Computed values

We ran r2SCAN+rVV10 on C<sub>24</sub>H<sub>24</sub>N<sub>4</sub>O<sub>4</sub>Si in P-1 and found that its calculated E<sub>g</sub>^dir is 3.26 eV.